Simulation summary

CaMg2AsP (P3m1) (1 + 1 superlattice) was studied in r2SCAN, where its mean atomic volume equals 22.4 A^3/atom.
Within HSE06, Au7Co (Fm-3m) (remark: not the ground state) is found to have an E_f of -0.02 eV/atom.
Within PBEsol, cubic HfScZn2 (Fm-3m) (on the lattice of HfTiZn2) is found to have a room-temperature resistivity of 37.8 μΩ·cm.
Within evGW0@PBEsol, orthorhombic In2Ga4PAs5 (Pmm2) (-3.6% uniaxial strain along [001]) is found to have a theoretical lowest direct bandgap of 0.905 eV.
Ir2RhCu (I-4m2) was studied in PBEsol, where its density of states within about 0.2 eV of the Fermi energy equals 1.009 states/eV per atom, its average electron speed at the Fermi level equals 3.719 10⁵ m/s, its shear modulus (VRH average) equals 140.8 GPa, its aggregate Young's modulus Y (VRH) equals 366.4 GPa, its c11 equals 434.2 GPa and its c12 equals 242.9 GPa.
Within HSE06, cubic Rb2NaZnF6 (Fm-3m) is found to have a mean atomic volume of 15.5 A^3/atom.
Within r2SCAN, rhombohedral MgCdZn3S5 (R3m) (+1% biaxial strain in the (0001) plane) is found to have an E_strain of 1.700 meV/atom and an average in-plane stress (tensile positive) of 1.264 GPa.
Within r2SCAN, tetragonal Ta5W3 (P4/mmm) is found to have an ab-plane electron-phonon resistivity at room temperature of 9.369 μΩ·cm, a phonon-limited resistivity along the c axis at room temperature of 16.50 μΩ·cm, an electron-phonon coupling constant λ of 0.554 and a mean free path l_e of conduction electrons at room temperature of 7.281 nm.
tetragonal Na2CuPS4 (I-4) was studied in PBEsol, where its total (electronic + ionic) dielectric constant equals 13.8.
tetragonal BeZnS2 (P-4m2) was studied in GLLB-SC, where its electron band mass equals 0.45 m₀.
Within TM, rhombohedral zinc gallium telluride (ZnGa2Te4) (R-3m) (remark: doubtful: it includes the strain energy of another functional's geometry) is found to have an E_f of -0.25 eV/atom.
MgHgZn3Te5 (R3m) was studied in r²SCAN+D3(BJ), where its directional harmonic mean hole mass ⟨1/m_h*⟩⁻¹ equals 0.252 m₀.
tetragonal SrCuPtGe2 (I-4m2) was studied in PET-OMat-S (machine-learned potential), where its bulk modulus equals 74 GPa.
orthorhombic antimony tritelluride (Sb2Te3) (Pnma) was studied in rVV10, where its E_f equals -0.07 eV/atom. Experiment gives Sb2Te3 (rhombohedral, R-3m) a formation enthalpy of -56.5 kJ/mol (298 K).
trigonal LiHgBiF6 (P3) (+0.5% uniaxial strain along [0001]) was studied in r2SCAN, where its cell length a equals 5.777 angstrom, its lattice parameter c equals 3.810 angstrom, its ρ_calc equals 8.001 g/cm^3, its average nearest-neighbor distance ⟨d_NN⟩ equals 2.169 angstrom, its shortest F–neighbor distance in the first coordination shell equals 2.089 angstrom and its largest F–ligand distance in the first coordination shell equals 2.487 angstrom.
Within r2SCAN, trigonal HgCd3SeTe3 (P3m1) (remark: without LO-TO splitting) is found to have a highest optical phonon frequency at Γ of 180 cm^-1.